Computed values

crystal  space group  theory  result
Sr<sub>2</sub>BaGe<sub>4</sub>  #71  DFT (r2SCAN)  unscreened intraband plasma energy 3.34 eV; minimum unscreened plasma energy over polarizations 1.97 eV; energy of the lowest plasmon mode 11.88 eV; α<sub>s</sub> (opaque sample) 57 %; daylight transmission at 10 nm thickness 37 %; hyperbolic bandwidth 0.00 eV
ordered CaMg<sub>0.5</sub>Zn<sub>1.5</sub>In<sub>2</sub>  #115  DFT (r2SCAN)  unscreened intraband plasma energy 5.44 eV; minimum unscreened plasma energy over polarizations 3.80 eV; energy of the lowest plasmon mode 11.57 eV; plasmonic quality factor −ε<sub>1</sub>/ε<sub>2</sub> at 633 nm 0.22; α<sub>s</sub> (opaque sample) 37 %; daylight transmission at 10 nm thickness 20 %
alpha-Ni<sub>2</sub>ThP<sub>2</sub>  -  DFT (r2SCAN)  unscreened intraband plasma energy 2.69 eV; minimum unscreened plasma energy over polarizations 2.31 eV; energy of the lowest plasmon mode 17.45 eV; α<sub>s</sub> (opaque sample) 49 %; daylight transmission at 10 nm thickness 31 %; hyperbolic bandwidth 0.00 eV
Zr<sub>6</sub>HfSc<sub>2</sub>  #12  DFT (r2SCAN)  unscreened intraband plasma energy 2.94 eV; minimum unscreened plasma energy over polarizations 2.43 eV; energy of the lowest plasmon mode 7.41 eV; plasmonic quality factor −ε<sub>1</sub>/ε<sub>2</sub> at 633 nm 0.10; α<sub>s</sub> (opaque sample) 38 %; daylight transmission at 10 nm thickness 20 %
hexagonal VBaSe<sub>3</sub>  -  DFT (r2SCAN)  unscreened intraband plasma energy 1.62 eV; energy of the lowest plasmon mode 14.75 eV; α<sub>s</sub> (opaque sample) 69 %; daylight transmission at 10 nm thickness 60 %; hyperbolic bandwidth 0.00 eV; mean imaginary part of the interband dielectric function from 800 to 2500 nm 8.4
PdNi<sub>2</sub>MgN  #123  DFT (r2SCAN)  unscreened intraband plasma energy 3.74 eV; minimum unscreened plasma energy over polarizations 2.78 eV; energy of the lowest plasmon mode 16.20 eV; plasmonic quality factor −ε<sub>1</sub>/ε<sub>2</sub> at 633 nm 0.10; α<sub>s</sub> (opaque sample) 48 %; daylight transmission at 10 nm thickness 33 %
Sn<sub>4</sub>Sr<sub>3</sub>  #71  DFT (r2SCAN)  unscreened intraband plasma energy 3.20 eV; minimum unscreened plasma energy over polarizations 2.29 eV; energy of the lowest plasmon mode 11.36 eV; α<sub>s</sub> (opaque sample) 56 %; daylight transmission at 10 nm thickness 29 %; hyperbolic bandwidth 0.00 eV
ZnZrSc<sub>4</sub>  #123  DFT (r2SCAN)  unscreened intraband plasma energy 2.81 eV; minimum unscreened plasma energy over polarizations 2.31 eV; energy of the lowest plasmon mode 13.73 eV; plasmonic quality factor −ε<sub>1</sub>/ε<sub>2</sub> at 633 nm 0.30; α<sub>s</sub> (opaque sample) 42 %; daylight transmission at 10 nm thickness 36 %
Cu<sub>3</sub>Pd<sub>4</sub>Mg  #123  DFT (r2SCAN)  unscreened intraband plasma energy 5.69 eV; minimum unscreened plasma energy over polarizations 5.56 eV; plasmonic quality factor −ε<sub>1</sub>/ε<sub>2</sub> at 633 nm 0.47; α<sub>s</sub> (opaque sample) 37 %; daylight transmission at 10 nm thickness 26 %; hyperbolic bandwidth 0.00 eV
SnPt<sub>2</sub>Mg<sub>3</sub>  #26  DFT (r2SCAN)  unscreened intraband plasma energy 4.78 eV; minimum unscreened plasma energy over polarizations 4.02 eV; energy of the lowest plasmon mode 15.24 eV; plasmonic quality factor −ε<sub>1</sub>/ε<sub>2</sub> at 633 nm 1.0; α<sub>s</sub> (opaque sample) 29 %; daylight transmission at 10 nm thickness 28 %
CuHf<sub>3</sub>  #123  DFT (r2SCAN)  unscreened intraband plasma energy 3.06 eV; minimum unscreened plasma energy over polarizations 2.44 eV; energy of the lowest plasmon mode 8.83 eV; plasmonic quality factor −ε<sub>1</sub>/ε<sub>2</sub> at 633 nm 0.18; α<sub>s</sub> (opaque sample) 39 %; daylight transmission at 10 nm thickness 23 %
Mn<sub>4</sub>CrTa<sub>5</sub>  #123  DFT (r2SCAN)  unscreened intraband plasma energy 4.33 eV; minimum unscreened plasma energy over polarizations 3.83 eV; energy of the lowest plasmon mode 22.49 eV; α<sub>s</sub> (opaque sample) 44 %; daylight transmission at 10 nm thickness 12 %; hyperbolic bandwidth 0.00 eV
ZrHf<sub>2</sub>Sb  #63  DFT (r2SCAN)  unscreened intraband plasma energy 3.06 eV; minimum unscreened plasma energy over polarizations 1.61 eV; energy of the lowest plasmon mode 17.31 eV; plasmonic quality factor −ε<sub>1</sub>/ε<sub>2</sub> at 633 nm 0.06; α<sub>s</sub> (opaque sample) 45 %; daylight transmission at 10 nm thickness 23 %
Pd<sub>2</sub>SrP<sub>4</sub>  #70  DFT (r2SCAN)  unscreened intraband plasma energy 3.24 eV; minimum unscreened plasma energy over polarizations 2.81 eV; energy of the lowest plasmon mode 16.58 eV; α<sub>s</sub> (opaque sample) 56 %; daylight transmission at 10 nm thickness 35 %; hyperbolic bandwidth 0.00 eV
Al<sub>2</sub>Ba<sub>2</sub>Ge<sub>2</sub>P  #12  DFT (r2SCAN)  unscreened intraband plasma energy 2.70 eV; minimum unscreened plasma energy over polarizations 1.88 eV; energy of the lowest plasmon mode 11.86 eV; α<sub>s</sub> (opaque sample) 61 %; daylight transmission at 10 nm thickness 38 %; hyperbolic bandwidth 0.00 eV
AgTe2Se  R3m  r2SCAN+rVV10  unscreened intraband plasma energy 6.39 eV; minimum unscreened plasma energy over polarizations 6.02 eV; energy of the lowest plasmon mode 6.44 eV; plasmonic quality factor −ε<sub>1</sub>/ε<sub>2</sub> at 633 nm 1.4; α<sub>s</sub> (opaque sample) 20 %; daylight transmission at 10 nm thickness 16 %
Rh<sub>2</sub>La<sub>4</sub>I  #166  r2SCAN+rVV10  unscreened intraband plasma energy 2.53 eV; minimum unscreened plasma energy over polarizations 1.82 eV; energy of the lowest plasmon mode 10.00 eV; α<sub>s</sub> (opaque sample) 51 %; daylight transmission at 10 nm thickness 39 %; hyperbolic bandwidth 0.00 eV
Al<sub>2</sub>PdZr<sub>6</sub>  #189  DFT (r2SCAN)  unscreened intraband plasma energy 3.78 eV; minimum unscreened plasma energy over polarizations 2.46 eV; energy of the lowest plasmon mode 15.43 eV; α<sub>s</sub> (opaque sample) 42 %; daylight transmission at 10 nm thickness 19 %; hyperbolic bandwidth 0.00 eV
MgPd3Zn3  R-3m  DFT (r2SCAN)  unscreened intraband plasma energy 5.44 eV; minimum unscreened plasma energy over polarizations 5.31 eV; plasmonic quality factor −ε<sub>1</sub>/ε<sub>2</sub> at 633 nm 1.4; α<sub>s</sub> (opaque sample) 28 %; daylight transmission at 10 nm thickness 43 %; hyperbolic bandwidth 0.00 eV
SrPtCd  Pnma  DFT (r2SCAN)  unscreened intraband plasma energy 4.01 eV; minimum unscreened plasma energy over polarizations 3.75 eV; energy of the lowest plasmon mode 6.68 eV; plasmonic quality factor −ε<sub>1</sub>/ε<sub>2</sub> at 633 nm 0.18; α<sub>s</sub> (opaque sample) 44 %; daylight transmission at 10 nm thickness 34 %
SrCu2In2  C2/m  DFT (r2SCAN)  unscreened intraband plasma energy 5.34 eV; minimum unscreened plasma energy over polarizations 4.71 eV; energy of the lowest plasmon mode 10.86 eV; plasmonic quality factor −ε<sub>1</sub>/ε<sub>2</sub> at 633 nm 0.59; α<sub>s</sub> (opaque sample) 36 %; daylight transmission at 10 nm thickness 39 %
Al<sub>2</sub>NiTa<sub>3</sub>N  #227  DFT (r2SCAN)  unscreened intraband plasma energy 1.59 eV; energy of the lowest plasmon mode 20.44 eV; α<sub>s</sub> (opaque sample) 45 %; daylight transmission at 10 nm thickness 25 %; mean imaginary part of the interband dielectric function from 800 to 2500 nm 41
Sn<sub>4</sub>AlAu<sub>3</sub>Sr<sub>2</sub>  #115  DFT (r2SCAN)  unscreened intraband plasma energy 4.43 eV; minimum unscreened plasma energy over polarizations 2.12 eV; energy of the lowest plasmon mode 12.26 eV; α<sub>s</sub> (opaque sample) 43 %; daylight transmission at 10 nm thickness 22 %; hyperbolic bandwidth 0.00 eV
V<sub>3</sub>NbC<sub>2</sub>  #74  DFT (r2SCAN)  unscreened intraband plasma energy 3.81 eV; minimum unscreened plasma energy over polarizations 3.65 eV; energy of the lowest plasmon mode 21.97 eV; α<sub>s</sub> (opaque sample) 43 %; daylight transmission at 10 nm thickness 21 %; hyperbolic bandwidth 0.00 eV
AlAu<sub>3</sub>  #12  DFT (r2SCAN)  unscreened intraband plasma energy 7.25 eV; minimum unscreened plasma energy over polarizations 6.37 eV; plasmonic quality factor −ε<sub>1</sub>/ε<sub>2</sub> at 633 nm 0.83; α<sub>s</sub> (opaque sample) 27 %; daylight transmission at 10 nm thickness 29 %; hyperbolic bandwidth 0.00 eV
Ag<sub>2</sub>Ba<sub>5</sub>N<sub>2</sub>  #12  r2SCAN+rVV10  unscreened intraband plasma energy 1.58 eV; minimum unscreened plasma energy over polarizations 1.38 eV; energy of the lowest plasmon mode 8.18 eV; α<sub>s</sub> (opaque sample) 61 %; daylight transmission at 10 nm thickness 46 %; hyperbolic bandwidth 0.00 eV
AgZr<sub>6</sub>Te<sub>2</sub>  #189  DFT (r2SCAN)  unscreened intraband plasma energy 2.06 eV; minimum unscreened plasma energy over polarizations 1.06 eV; energy of the lowest plasmon mode 16.89 eV; α<sub>s</sub> (opaque sample) 43 %; daylight transmission at 10 nm thickness 23 %; hyperbolic bandwidth 0.00 eV
Al<sub>6</sub>MnTi  #123  DFT (r2SCAN)  unscreened intraband plasma energy 2.65 eV; minimum unscreened plasma energy over polarizations 1.27 eV; energy of the lowest plasmon mode 16.99 eV; α<sub>s</sub> (opaque sample) 43 %; daylight transmission at 10 nm thickness 12 %; hyperbolic bandwidth 0.00 eV
AlGa<sub>2</sub>Pd<sub>4</sub>Mg  #166  DFT (r2SCAN)  unscreened intraband plasma energy 7.03 eV; minimum unscreened plasma energy over polarizations 5.95 eV; energy of the lowest plasmon mode 2.53 eV; energy width of the transparent range above the plasmon 0.00 eV; plasmonic quality factor −ε<sub>1</sub>/ε<sub>2</sub> at 633 nm 3.3; α<sub>s</sub> (opaque sample) 25 %
NiTiZr  #129  DFT (r2SCAN)  unscreened intraband plasma energy 2.79 eV; minimum unscreened plasma energy over polarizations 2.60 eV; energy of the lowest plasmon mode 15.26 eV; α<sub>s</sub> (opaque sample) 45 %; daylight transmission at 10 nm thickness 22 %; hyperbolic bandwidth 0.00 eV
BiSnRh<sub>2</sub>  #187  DFT (r2SCAN)  unscreened intraband plasma energy 6.40 eV; minimum unscreened plasma energy over polarizations 5.02 eV; energy of the lowest plasmon mode 15.80 eV; plasmonic quality factor −ε<sub>1</sub>/ε<sub>2</sub> at 633 nm 0.38; α<sub>s</sub> (opaque sample) 39 %; daylight transmission at 10 nm thickness 35 %
Au<sub>3</sub>Mn  #139  DFT (r2SCAN)  unscreened intraband plasma energy 6.05 eV; plasmonic quality factor −ε<sub>1</sub>/ε<sub>2</sub> at 633 nm 0.36; α<sub>s</sub> (opaque sample) 33 %; daylight transmission at 10 nm thickness 26 %; mean imaginary part of the interband dielectric function from 800 to 2500 nm 35